Computed values

Calculations on N on O's site in monoclinic HfO2 (P21/c) (on the O site with 3 Hf neighbours at a mean 2.08 Å, net spin 0 μB at charge +1 and 1 μB at charge 0) with DD-r2SCAN (remark: one charge is never the lowest (negative U); a lower electronic state was found; such values missed their lab check) yield a vertical luminescence energy for conduction-band electron capture, initial defect charge +1 of 0.31 eV.